{"formula": "hexagonal BaScCu4", "sg": "P6/mmm, No. 191", "xc": "DFT (PBE)", "theoretical density [g/cm³]": 5.90, "signed distance to the hull of all other phases (positive above) [meV atom⁻¹]": 30, "cohesive energy per atom [eV/atom]": 3.49, "density of states at the Fermi energy [per eV per atom]": 0.66}
{"formula": "Pb3V2O8Cl2", "sg": "P2/c", "xc": "hybrid DFT (HSE06)", "theoretical energy gap [eV]": 1.89}
{"formula": "hexagonal yttrium oxysulfide (Y2O2S)", "sg": "P6_3/mmc, No. 194", "expt.": "Y2O2S (hexagonal, P-3m1): density = 4.9 g/cm³", "xc": "DFT (r2SCAN)", "theoretical density [g/cm³]": 4.86, "cohesive energy per atom [eV/atom]": 6.88}
{"formula": "orthorhombic BaAl2(011) surface", "sg": "Imma, No. 74", "xc": "DFT (PBE)", "specific surface energy [J/m2]": 0.46}
{"formula": "tetragonal cerium nickel borocarbide (CeNi2B2C)", "sg": "I4/mmm, No. 139", "case": "(112) surface plane", "xc": "DFT (r2SCAN)", "specific surface energy [J/m2]": 1.53}
{"formula": "KCaRu4P4", "sg": "Cmmm", "xc": "DFT (r2SCAN)", "theoretical density [g/cm³]": 5.59, "signed distance to the hull of all other phases (positive above) [meV atom⁻¹]": 37, "cohesive energy per atom [eV/atom]": 5.01, "density of states at the Fermi energy [per eV per atom]": 0.32}
{"formula": "tetragonal DyCuAs2(102) surface", "sg": "P4/nmm, No. 129", "xc": "RPBE", "DFT (RPBE) adsorption energy for H* [eV]": -0.13, "energy of adsorption of CH3 (GGA-RPBE) [eV]": 0.65, "H adsorption energy minus CH3 adsorption energy (RPBE) [eV]": -0.77}
{"formula": "Na2ZrF6", "sg": "Pmn21", "xc": "DFT (r2SCAN)", "net spin moment [Bohr magnetons per atom]": 0.00}
{"formula": "C15 ZrW2", "xc": "DFT (r2SCAN)", "net spin moment [Bohr magnetons per atom]": 0.00}
{"formula": "ThSe2", "sg": "Fm-3m", "case": "(111) surface", "xc": "r2SCAN+rVV10", "specific surface energy [J/m2]": 0.58}
{"formula": "NaInBr2", "sg": "R-3m", "xc": "r2SCAN+rVV10", "enthalpy of formation [eV/atom]": -1.22}
{"formula": "monoclinic Hg2Br2ClF", "sg": "Cm, No. 8", "xc": "r2SCAN+rVV10", "theoretical density [g/cm³]": 6.52, "signed distance to the hull of all other phases (positive above) [meV atom⁻¹]": 44, "cohesive energy per atom [eV/atom]": 1.96}
{"formula": "tetragonal SrSc4Au4(001) surface", "sg": "P4/nmm, No. 129", "xc": "DFT (r2SCAN)", "specific surface energy [J/m2]": 0.46}
{"formula": "cubic Li2PtPb(331) surface", "sg": "F-43m, No. 216", "xc": "r2SCAN+rVV10", "specific surface energy [J/m2]": 0.92}
{"formula": "fluorite-type mercuric fluoride", "xc": "DD-r2SCANH with spin-orbit coupling", "theoretical energy gap [eV]": 4.07}
{"formula": "monoclinic Mg(ClO4)2·4H2O", "sg": "C2/m, No. 12", "xc": "r2SCAN+U, scaled to measurement", "r²SCAN+U emission energy E_em of Mn²⁺ [eV]": 1.55}